According to PBEsol (partly with r2SCAN force constants) + T-matrix and Boltzmann transport, interstitial O in β-Si3N4 [P63/m] (charge -2, no free-carrier scattering, 1e20 defects/cm³, averaged over directions) (remark: the same calculation in r2SCAN missed its lab check on dopants that give free carriers; the defect's scattering is probably a little low; this method makes the pure crystal's conductivity far too high) has a 300 K thermal resistivity rise due to defects of 4.9 m K/kW.